Computed values

When cubic vanadium disulfide (VS2) in Pa-3 (-2% biaxial strain parallel to (001)) is calculated with revPBE, the near-Fermi-level density of states (DOS, window half-width ≈ 0.4 eV) is 0.910 states/eV per atom, the spin polarization near the Fermi level is 47.88 % and the highest spin magnetic moment among all atomic sites is 1.558 μ_B. We ran revPBE on hexagonal La5Pb3 intermetallic in P6_3/mcm (+2.4% biaxial strain parallel to (0001)) and found that its near-Fermi-level density of states (DOS, window half-width ≈ 0.4 eV) is 1.155 states/eV per atom. When orthorhombic iridium molybdenum oxide IrMoO5 in Pmma (sheared by +1.2% between the [001] and [010] axes) is calculated with DFT (PBEsol), the near-Fermi-level density of states (DOS, window half-width ≈ 0.4 eV) is 0.362 states/eV per atom, the E(ε) − E(0) is 0.347 meV/atom and the shearing stress (τ) is 0.816 GPa. We ran RPBE on tetragonal rhenium molybdenum oxide Re3MoO12 in P4/mmm (in the W3MoO12 lattice) (remark: doubtful) and found that its near-Fermi-level density of states (DOS, window half-width ≈ 0.4 eV) is 0.212 states/eV per atom. We ran DFT (PBE) on hexagonal hafnium aluminum nitride Hf4AlN3 in P6_3/mmc (+0.5% biaxial strain parallel to (0001)) and found that its near-Fermi-level density of states (DOS, window half-width ≈ 0.4 eV) is 0.242 states/eV per atom, its E(ε) − E(0) is 0.715 meV/atom and its mean in-plane stress σ∥ (positive = tensile) is 1.839 GPa. When hexagonal molybdenum niobium nitride MoNb5N6 in P-6m2 is calculated with DFT (PBE), the near-Fermi-level density of states (DOS, window half-width ≈ 0.4 eV) is 0.305 states/eV per atom. We ran revPBE on hexagonal MoSiC2 in P6_3mc (P3m1-ordered, unlike-pair fraction 50%) and found that its near-Fermi-level density of states (DOS, window half-width ≈ 0.4 eV) is 0.503 states/eV per atom. When monoclinic zirconium tantalum carbide ZrTa7C8 in P2/m (P = 7.5 GPa) is calculated with optB88-vdW, the near-Fermi-level density of states (DOS, window half-width ≈ 0.4 eV) is 0.310 states/eV per atom. We ran DFT-LDA on orthorhombic hafnium titanium vanadium oxide HfTi2VO8 in Imm2 and found that its near-Fermi-level density of states (DOS, window half-width ≈ 0.4 eV) is 0.307 states/eV per atom, its spin polarization near the Fermi level is 84.80 % and its highest spin magnetic moment among all atomic sites is 0.733 μ_B. We ran LAK on tetragonal hafnium vanadium oxide HfVO4 in I-4m2 (spin-paired calculation) (remark: doubtful) and found that its near-Fermi-level density of states (DOS, window half-width ≈ 0.4 eV) is 0.599 states/eV per atom. When monoclinic ordered VTa0.5Nb0.5O4 in Pm (AFM, alternating (010) planes) is calculated with DFT-LDA, the near-Fermi-level density of states (DOS, window half-width ≈ 0.4 eV) is 0.639 states/eV per atom, the spin polarization near the Fermi level is 3.30 % and the highest spin magnetic moment among all atomic sites is 1.029 μ_B. When orthorhombic diruthenium phosphide (Ru2P) in Pnma (+1% biaxial strain parallel to (001)) is calculated with DFT (PBEsol), the near-Fermi-level density of states (DOS, window half-width ≈ 0.4 eV) is 0.930 states/eV per atom, the E(ε) − E(0) is 3.083 meV/atom and the mean in-plane stress σ∥ (positive = tensile) is 3.298 GPa. When Co2Si in Fm-3m (spins alternating (001) planes) is calculated with DFT (PBE) (remark: doubtful), the near-Fermi-level density of states (DOS, window half-width ≈ 0.4 eV) is 1.288 states/eV per atom. We ran DFT (PBE) on orthorhombic titanium ruthenium iridium oxide TiRuIr2O8 in Pmmm and found that its near-Fermi-level density of states (DOS, window half-width ≈ 0.4 eV) is 0.523 states/eV per atom, its polycrystalline shear modulus in the Voigt-Reuss-Hill approximation is 99.11 GPa and its Young's modulus E in the Hill approximation is 262.8 GPa. When Cu6SeS5 in P3m1 (at 1.5 GPa) is calculated with DFT (PBE), the near-Fermi-level density of states (DOS, window half-width ≈ 0.4 eV) is 0.327 states/eV per atom. When rhombohedral vanadium cobalt nickel silicide V2CoNiSi8 in R3m (+2% biaxial strain in (0001), no Poisson relaxation) is calculated with rev-vdW-DF2, the near-Fermi-level density of states (DOS, window half-width ≈ 0.4 eV) is 0.484 states/eV per atom, the E(ε) − E(0) is 11.79 meV/atom and the mean in-plane stress σ∥ (positive = tensile) is 6.236 GPa. We ran DFT (PBEsol) on hexagonal tantalum niobium carbide Ta2NbC3 in P-6m2 (uniaxial strain ∥ [0001]: -3%) and found that its near-Fermi-level density of states (DOS, window half-width ≈ 0.4 eV) is 0.394 states/eV per atom. When tetragonal cobalt nickel silicide Co3NiSi8 in I4/mmm (uniaxial strain ∥ [110]: +0.75%) is calculated with DFT (r2SCAN), the near-Fermi-level density of states (DOS, window half-width ≈ 0.4 eV) is 0.259 states/eV per atom. When tetragonal Ti3NbCo8 intermetallic in P-4m2 (uniaxial strain ∥ [110]: -1%) is calculated with DFT (PBEsol), the near-Fermi-level density of states (DOS, window half-width ≈ 0.4 eV) is 1.415 states/eV per atom, the E(ε) − E(0) is 1.073 meV/atom and the uniaxial stress (+ tensile, − compressive) is -2.692 GPa. We ran DFT (PBEsol) on TaV2WO8 in Cmm2 (remark: not the ground state) and found that its near-Fermi-level density of states (DOS, window half-width ≈ 0.4 eV) is 0.387 states/eV per atom and its spin polarization near the Fermi level is 21.19 %. We ran DFT (PBE) on monoclinic tantalum tungsten titanium carbide Ta4WTi2C7 in Cm (-1.6% biaxial strain parallel to (001)) (remark: doubtful: the average over energy may be far from the value at the Fermi level itself, and can even change the other way) and found that its near-Fermi-level density of states (DOS, window half-width ≈ 0.4 eV) is 0.322 states/eV per atom. When trigonal BiSbSe2 in P3m1 (in the BiSbTe2 lattice) is calculated with LAK, the near-Fermi-level density of states (DOS, window half-width ≈ 0.4 eV) is 0.120 states/eV per atom. We ran r²SCAN+SOC on hexagonal Ta3C2Si in P6_3/mmc (-1.5% biaxial strain in (0001), no Poisson relaxation) and found that its near-Fermi-level density of states (DOS, window half-width ≈ 0.4 eV) is 0.416 states/eV per atom. When trigonal ordered W0.5Mo0.5Al5 in P312 (+1% strain along the [1-100] axis, no transverse cell relaxation) is calculated with DFT-LDA, the near-Fermi-level density of states (DOS, window half-width ≈ 0.4 eV) is 0.198 states/eV per atom.